Simulation summary

GGA-PBE predicts that ordered Ga$_{0.5}$Al$_{0.5}$Sb in P3m1 has a volume per atom of 30.1 Å^3/atom.

GGA-PBE gives ordered Ga$_{0.25}$Al$_{0.75}$P$_{0.5}$As$_{0.5}$ in Pm ((001) plane strained biaxially by +1%) a volume per atom of 22.5 Å^3/atom.

GGA-PBEsol predicts that Ba$_3$ZrTi$_2$O$_9$ in Cmm2 (remark: doubtful) has a directionally averaged hole effective mass (harmonic mean) of 1.224 m_0.

GGA-PBEsol predicts that a two-dimensional (2D) nanosheet of ordered W$_{0.5}$Mo$_{0.5}$O$_3$ (strained +1% along both in-plane axes) (remark: doubtful) has a conduction band minimum below the vacuum level of 7.58 eV.

GGA-PBE predicts that SrPbZr$_2$O$_6$ in I$\bar{4}$2m (remark: doubtful) has a directionally averaged hole effective mass (harmonic mean) of 1.595 m_0.

GGA-PBEsol predicts that a two-dimensional (2D) nanosheet of MoTe$_2$ (strained +4% along both in-plane axes) has a calculated smallest valence-to-conduction band gap at the same k-point of 0.867 eV.

PET-OMAD-S (machine-learned potential) predicts that In$_4$Ga$_2$Sb$_3$As$_3$ in Cm has a volume per atom of 29.3 Å^3/atom.

rev-vdW-DF2 gives MnBi$_2$P$_2$I$_2$ in R$\bar{3}$m ((0001) plane strained biaxially by -1%) a unit cell dimension a of 4.007 Å, a lattice constant c of 41.23 Å, a crystal density of 6.852 g/cc, a mean NN distance of 2.876 Å, a smallest first-neighbour distance of phosphorus of 2.669 Å and a maximum first-shell P–neighbour separation r$_{max}$ of 2.829 Å.